Calculated properties

[r2SCAN+rVV10] Al(110) slab, initially bare, with I surface coverage of 1.1 atoms per square nanometre, 0.90 nm² cell (remark: from a provisional projection): avg. ICOHP (Al–Al back bonds, intact), before modification, surface Al binding 1 added I = -2.21 eV, final-state average ICOHP of the unbroken back bonds to Al of surface Al atoms having 1 added I neighbors = -2.07 eV
[r2SCAN+rVV10] HBr-covered AlN(101̄0) (1.1 HBr/nm², initially bare), 0.93 nm² cell (remark: from a provisional projection): average N-Al back-bond ICOHP before surface modification (bonds that stay intact, surface N that receives 1 added H) = -6.81 eV, post-modification mean ICOHP of surviving back bonds to Al at surface N bonded to 1 added H = -5.45 eV